Computed values

Within optB88-vdW, a neutral vacancy on the As sublattice (V_As) (site 2 of 2) in La8As5P in I-4 (simulation box of 28 atoms) is found to have a density of states within about 0.4 eV of the Fermi level of 0.881 states/eV per atom.
Within DFT-r2SCAN, MgLaAu4Zn2 in R-3m is found to have a density of states within about 0.4 eV of the Fermi level of 0.396 states/eV per atom.
Within HSE12, a Sc substitutional on Ca (Sc_Ca) (16-fold site) in Ca3Au2Ga7 in C2/m (1 of 9 replaced) is found to have a density of states within about 0.4 eV of the Fermi level of 0.271 states/eV per atom.
Within mBEEF, HfSeTe in P1 is found to have a density of states within about 0.4 eV of the Fermi level of 0.147 states/eV per atom.
Within r2SCAN+SOC, Zr substituting for Sr in SrCa7 in Fm-3m (1 in 4) is found to have a density of states within about 0.4 eV of the Fermi level of 1.180 states/eV per atom.
Within r2SCAN+rVV10, a neutral vacancy on the Ni sublattice (V_Ni) (11-fold site) in Pd3Ni3Ag2Sn4 in P2/m (simulation box of 24 atoms) is found to have a density of states within about 0.4 eV of the Fermi level of 0.366 states/eV per atom.
Within DFT-PBEsol, a Zn substitutional on Ge (Zn_Ge) in Hf2Ge in I4/mcm (1 of 8 replaced) is found to have a density of states within about 0.4 eV of the Fermi level of 0.588 states/eV per atom.
Within DFT-HSE06, an As substitutional on Si (As_Si) (next to 6 Pt and 3 Ti) in Ti3Pt4Si4 in C2/m (1 of 12 replaced) is found to have a density of states within about 0.4 eV of the Fermi level of 0.278 states/eV per atom.
Mg8AuAl2 in Immm was studied in BEEF-vdW, where its density of states within about 0.4 eV of the Fermi level equals 0.351 states/eV per atom.
ScRh2Pt2In3 in Cm was studied in HSEsol (remark: doubtful: the cells may differ in a second way, such as a distortion that only some of them made, so their differences needn't come from the stated change), where its density of states within about 0.4 eV of the Fermi level equals 0.277 states/eV per atom.
Within DFT-HSE06, Ge substituting for As in In2Ga2N3As in P3m1 (1 in 4) is found to have a density of states within about 0.4 eV of the Fermi level of 0.075 states/eV per atom.
An In substitutional on Si (In_Si) in Co2AlSi2 in P-3m1 (1 of 18 replaced) was studied in DFT (LDA), where its density of states within about 0.4 eV of the Fermi level equals 0.374 states/eV per atom.
Within DFT-PBEsol, a Mn substitutional on W (Mn_W) (site 3 of 3) in TaW6 in I4/mmm (1 of 30 replaced) is found to have a density of states within about 0.4 eV of the Fermi level of 0.468 states/eV per atom, a spin polarisation near the Fermi level of 12.18 %, a net spin moment of the cell of 1.123 μB and a largest spin moment on one atom of 1.396 μB.
Within vdW-DF-cx, a Zr substitutional on Nb (Zr_Nb) (site 2 of 5) in TiNb5Al2C4 in P3m1 (1 of 20 replaced) is found to have a density of states within about 0.4 eV of the Fermi level of 0.336 states/eV per atom.
Within DFT-r2SCAN, Cd substituting for Ga in VFe6Ga in P4/mmm (1 in 4) (remark: doubtful) is found to have a density of states within about 0.4 eV of the Fermi level of 0.588 states/eV per atom, a spin polarisation near the Fermi level of -26.19 %, a net spin moment of the cell of 52.85 μB and a largest spin moment on one atom of 2.753 μB.
Ta4CoP in P4/mcc was studied in DFT-HSE06, where its density of states within about 0.4 eV of the Fermi level equals 0.429 states/eV per atom.
Within OFR2, Ba2GaSi3 in Fmmm is found to have a density of states within about 0.4 eV of the Fermi level of 0.485 states/eV per atom.
MoWSb3 in Cm was studied in DFT-r2SCAN, where its density of states within about 0.4 eV of the Fermi level equals 0.443 states/eV per atom and its energy of mixing from Mo2Sb3 and W2Sb3 in the C2/m structure equals 2.102 meV/atom.
Rb2LiHgF6 in Fm-3m was studied in rev-vdW-DF2, where its density of states within about 0.4 eV of the Fermi level equals 0.460 states/eV per atom.
full-Heusler MnCo2Sn was studied in vdW-DF2, where its density of states within about 0.4 eV of the Fermi level equals 0.668 states/eV per atom, its spin polarisation near the Fermi level equals 6.77 % and its largest spin moment on one atom equals 3.409 μB. When it is measured, the ordered moment is 3.6 μB (L2_1, for Mn).
An Ir substitutional on Ti (Ir_Ti) in Ti3Se4 in P63/m (1 of 12 replaced) was studied in vdW-DF2, where its density of states within about 0.4 eV of the Fermi level equals 0.733 states/eV per atom.
Within r2SCAN+rVV10, a Cd substitutional on Au (Cd_Au) in BaAuGe in P213 (1 of 8 replaced) is found to have a density of states within about 0.4 eV of the Fermi level of 0.442 states/eV per atom.
In substituting for Sn in Y5Ga2Sn in Fmmm (1 in 4) was studied in HISS, where its density of states within about 0.4 eV of the Fermi level equals 0.618 states/eV per atom.
Within DFT-PBEsol, Au5Ag6Ga in Immm is found to have a density of states within about 0.4 eV of the Fermi level of 0.273 states/eV per atom.